First-principles data

Q: What does a photodiode's simulation (drift-diffusion, with HSE06's gap and carriers and r2SCAN+rVV10's spectrum) give for Ba$_{2}$Ag$_{2}$ThSe$_{5}$ in C2/m?
A: The η × f$_{3dB}$ is 0.00 GHz and the QE at 850 nm is 0.00 %.

Q: What does a photodiode's simulation (drift-diffusion, with HSE06's gap and carriers and r2SCAN's spectrum) give for Sb$_{2}$O$_{3}$ in Fd$\bar{3}$m?
A: The η × f$_{3dB}$ is 0.00 GHz and the QE at 980 nm is 0.00 %.

Task: estimate the a photodiode's simulation (drift-diffusion, with HSE06's gap and AMSET on r2SCAN's bands) result for BaSiO3 in C2/c.
Answer: η × f$_{3dB}$ 0.00 GHz and QE at 266 nm 0.00 %

Task: estimate the a photodiode's simulation (drift-diffusion, with HSE06's gap and AMSET on r2SCAN's bands) result for AlF3 in Pm-3m.
Answer: η × f$_{3dB}$ 0.00 GHz and QE at 193 nm 0.00 %

Task: estimate the a photodiode's simulation (drift-diffusion, with HSE06's gap and AMSET on r2SCAN's bands) result for Mg$_{3}$Al$_{14}$O$_{24}$ in Cm.
Answer: η × f$_{3dB}$ 0.00 GHz and QE at 193 nm 0.00 %

Task: estimate the a photodiode's simulation (drift-diffusion, with HSE06's gap and carriers and r2SCAN's spectrum) result for Ga$_{6}$Se$_{7}$ in P2$_{1}$/m.
Answer: η × f$_{3dB}$ 0.00 GHz and QE at 850 nm 0.00 %

Task: estimate the a photodiode's simulation (drift-diffusion, with HSE06's gap and AMSET on r2SCAN's bands) result for Mg$_{2}$CdS$_{3}$ in Fdd2.
Answer: η × f$_{3dB}$ 0.00 GHz and QE at 470 nm 0.00 %

Q: What does a photodiode's simulation (drift-diffusion, with HSE06's gap and carriers and r2SCAN+rVV10's spectrum) give for chalcopyrite AgInS$_{2}$?
A: The η × f$_{3dB}$ is 0.00 GHz.